DFT results

Cr2Mn3H5 in I4/mmm / r2SCAN meta-GGA / ΔE vs. competing phases: 32 meV atom⁻¹ / electronic density of states at the Fermi level N(EF): 0.33 per eV per atom
Nb₂Sr₃As₄ in C2/m / r2SCAN meta-GGA / ΔE vs. competing phases: 118 meV atom⁻¹ / electronic density of states at the Fermi level N(EF): 0.34 per eV per atom
MoBe3 in Pm-3m / r2SCAN meta-GGA / ΔE vs. competing phases: 42 meV atom⁻¹ / electronic density of states at the Fermi level N(EF): 0.18 per eV per atom
In₅ScS₄ in P2/m / r2SCAN+rVV10 / ΔE vs. competing phases: 51 meV atom⁻¹ / cohesive energy Ec: 3.83 eV atom⁻¹ / electronic density of states at the Fermi level N(EF): 0.13 per eV per atom